DFT results

[PBEsol] magnesium lanthanum germanide (Mg3La4Ge) in No. 123, magnesium-site cadmium (CdMg) (14-fold site), site fraction 1/12: energy of substitution = -0.44 eV
[PBEsol] zinc aluminum telluride in No. 111, aluminum-site gallium (GaAl), site fraction 1/8: energy of substitution = 0.29 eV
[r2SCAN] tantalum niobium molybdenum selenide (Ta2NbMoSe8) in No. 187, niobium-site vanadium, site fraction 1/4 (remark: doubtful: it includes the strain energy of another functional's geometry): energy of substitution = -0.04 eV
[BEEF-vdW] In2GaTe2Se in No. 5, selenium-site iodine (ISe), site fraction 1/5: energy of substitution = -0.21 eV
[r2SCAN+SOC] Sn2Si6C7Ge in No. 8, carbon-site boron (BC) (site 2 of 7), site fraction 1/14 (remark: doubtful: it includes the strain energy of another functional's geometry): energy of substitution = 0.05 eV
[r2SCAN+rVV10] iron aluminum silicide (Fe3Al2Si3) in No. 2, aluminum-site gallium (GaAl) (15-fold site), site fraction 1/8: energy of substitution = 0.48 eV
[PET-OMat-S (machine-learned potential)] BeCd3Se4 in P-43m, Ga substituting for Cd, 1 in 12: energy of substitution = 0.63 eV
[PBEsol] RhPt2ZnO6 in Cmmm, Cu substituting for Pt, 1 in 6 (remark: doubtful): energy of substitution = 0.43 eV
[HSE06] Sc2Ru3Sn intermetallic in No. 164, ruthenium-site silver (AgRu) (next to 6 Sc and 2 Sn), site fraction 1/18 (remark: doubtful): energy of substitution = 0.45 eV
[PBEsol] Hf3CP in Cmcm, B substituting for C, 1 in 6: energy of substitution = 1.00 eV
[r2SCAN+SOC] La6PtSe5 in C2/m, Hf substituting for La (site 1 of 2), 1 in 18 (remark: doubtful: it includes the strain energy of another functional's geometry): energy of substitution = 2.65 eV
[optB88-vdW] yttrium tin sulfide (Y5SnS4) in No. 87, sulfur-site bromine (BrS), site fraction 1/12 (remark: doubtful: it includes the strain energy of another functional's geometry): energy of substitution = 1.83 eV
[r2SCAN+rVV10] calcium rhodium silicide (CaRhSi) in No. 129, silicon-site nickel (NiSi), site fraction 1/8: energy of substitution = 2.00 eV
[r2SCAN] lutetium copper lead selenide (LuCuPbSe3) in No. 63, lutetium-site zirconium (ZrLu), site fraction 1/6: energy of substitution = 1.68 eV
[PET-OMat-S (machine-learned potential)] magnesium manganese hafnium selenide (MgMnHfSe4) in No. 74, manganese-site silver (AgMn), site fraction 1/4: energy of substitution = 0.85 eV
[PBEsol] Zr3AlC2 MAX phase in No. 194, zirconium-site titanium (TiZr) (3-fold site), site fraction 1/24: energy of substitution = 0.14 eV
[HSE06] GaAl3B2As6 in No. 156, arsenic-site tin (SnAs) (site 6 of 6), site fraction 1/18 (remark: doubtful: it includes the strain energy of another functional's geometry): energy of substitution = 2.35 eV
[r2SCAN+SOC] Pd5CuIn2 intermetallic in No. 55, copper-site platinum (PtCu), site fraction 1/4 (remark: doubtful: it includes the strain energy of another functional's geometry): energy of substitution = 0.14 eV
[r2SCAN] hafnium chromium silicide (Hf2Cr3Si) in No. 194, hafnium-site lanthanum (LaHf), site fraction 1/12: energy of substitution = 2.72 eV
[HSE06] In2Ga2NSb3 in C2, S substituting for N, 1 in 4 (remark: doubtful: it includes the strain energy of another functional's geometry): energy of substitution = -1.36 eV
[AM05] beta-lead dioxide in No. 136, lead-site strontium (SrPb), site fraction 1/8 (remark: doubtful: it includes the strain energy of another functional's geometry): energy of substitution = -0.17 eV
[MACE-MPA-0 (machine-learned potential)] molybdenum iridium silicide (MoIrSi) in No. 62, silicon-site aluminum (AlSi), site fraction 1/8: energy of substitution = 0.73 eV
[WC] chalcopyrite magnesium silicon phosphide in No. 122, magnesium-site hafnium (HfMg), site fraction 1/10 (remark: doubtful: it includes the strain energy of another functional's geometry): energy of substitution = 1.58 eV
[r2SCAN+SOC] Ti in P6/mmm, Pb substituting for Ti (14-fold site), 1 in 36 (remark: doubtful: it includes the strain energy of another functional's geometry): energy of substitution = 0.00 eV
[WC] Ag2HgSiS4 in No. 31, mercury-site gallium (GaHg), site fraction 1/4 (remark: doubtful: it includes the strain energy of another functional's geometry): energy of substitution = 0.23 eV
[MACE-MPA-0+D3(BJ) (machine-learned potential)] TiGeSe6 in No. 2, titanium-site vanadium, site fraction 1/4: energy of substitution = 1.42 eV
[PBEsol] Na2H4BO4Cl in No. 129, chlorine-site fluorine (FCl), site fraction 1/4: energy of substitution = -1.35 eV
[LDA] Cd2Zn2S3Se in Amm2, P substituting for S (site 2 of 2), 1 in 12 (remark: doubtful: it includes the strain energy of another functional's geometry): energy of substitution = 2.39 eV
[r2SCAN] chalcopyrite AgAlS2 in I-42d, Hf substituting for Ag, 1 in 8: energy of substitution = 2.22 eV
[r2SCAN] ScNi2Cu4 intermetallic in No. 139, scandium-site tantalum (TaSc), site fraction 1/4: energy of substitution = 1.85 eV
[r2SCAN+SOC] hafnium iridium silicide (Hf2IrSi2) in No. 12, silicon-site zinc (ZnSi), site fraction 1/12 (remark: doubtful: it includes the strain energy of another functional's geometry): energy of substitution = 0.93 eV
[HSE06] fergusonite LuNbO4 in C2/c, S substituting for O (3-fold site), 1 in 16: energy of substitution = 4.33 eV